First-principles data

| formula | case | theory | remark | result |
|---|---|---|---|---|
| Hf0.5Zr0.5O2, tetragonal, S.G. P42/nmc, 6.25% of cation sites occupied by Ge | in-plane lattice fixed to the polar phase's (111) plane at 0% biaxial strain, most stable orientation of this phase, one Hf15Zr15Ge2O64 special quasirandom structure | r2SCAN+rVV10 | - | mean Bader charge on Ge atoms 2.49 e; mean Bader charge on Hf atoms 2.73 e; mean Bader charge on Zr atoms 2.70 e; mean Bader charge on O atoms -1.35 e |
| Al(C2H5)3(a) → Al(C2H5)2(a) + C2H5(a) at the Al-terminated RuAl(100) surface | - | harmonic transition-state theory on r2SCAN+rVV10//rev-vdW-DF2 | the same calculation in rev-vdW-DF2 missed its lab check on barriers | log10 of the forward rate constant in s⁻¹ at 200 °C 3.7; log10 of the forward rate constant in s⁻¹ at 300 °C 5.4; log10 of the forward rate constant in s⁻¹ at 400 °C 6.6; common logarithm of the rate constant of the back reaction in s⁻¹ per site, at 300 °C and unit coverages 8.4; log10 of the fraction of gas-phase collisions with the surface that lead to reaction at 300 °C 0.0 |
| Ru(0001) under a methylated silica monolayer that faces it with 2 methyl groups and 2 hydroxyl groups per Si8O12 cell | a stand-in for low-k material | r2SCAN+rVV10 | not checked against measurements; an idealized interface | adhesion work 0.321 J/m2 |
| a-In–Ga–Zn–O with cation ratio In:Ga:Zn = 1:3:6 | O atom (bonded to 1 In, 1 Ga and 1 Zn; 3.67 Å from the defect) at interstitial H (charge -1; as a hydroxyl; nearest metals Ga at 2.3 Å, Zn at 2.4 Å, Zn at 2.5 Å, Zn at 2.6 Å and Zn at 2.6 Å) | r2SCAN meta-GGA | not checked against measurements; a learned potential made the glass; metals trap two of the electrons, and in HSE06 such forms are almost never as stable as charge +1; includes a lasting rearrangement of the glass; without the cell's charged background, about 0.2 eV higher per unit of positive charge; with the core hole its sign may differ | initial-state O 1s core-level shift (CLS) from the mean O binding energy in the defect-free film -0.29 eV; defect-induced initial-state shift in the O 1s binding energy of the same atom -0.38 eV |